Simulation summary

Q: What does LAK on r²SCAN geometries give for an O atom (bonded to 2 In and 1 Zn at 1.93 to 2.06 Å) in amorphous multicomponent oxide with In, Ga and Zn cations in a mole ratio of 2:2:1 (pristine, quenched model 6) (remark: such values missed their lab check; a learned potential made the glass; the sign means little, as η is near 1)?
A: The ¹⁷O quadrupole coupling C_Q (eQV_zz/h) is -4.00 MHz.